NiAs-type MgTe
functional: SevenNet-0 (machine-learned potential)
relative energy vs. the sphalerite-type polymorph: 96.05 meV/atom

CaMgTe2 [R-3m]
functional: LDA
wavenumber of the lowest-lying optical phonon at the Brillouin zone centre (negative if imaginary): 85.97 1/cm

OsGaCl6 [R-3m]
functional: PET-OMat-S (machine-learned potential)
remark: not the ground state
volume per atom: 37 Å³ per atom

Ga6N5As [P31m]
functional: r2SCAN0
computed Eg: 3.1 eV